Simulation summary

- Cd2Mg2SeTe3 in Fmm2, no. 42, biaxially strained by +0.8% in the (001) plane: GGA-PBEsol calculated band gap 1.34 eV
- Al2GaInP4 in R3m, no. 160: SevenNet-l3i5 (machine-learned potential) lowest zone-center optical phonon frequency (negative if imaginary) 55.49 cm-1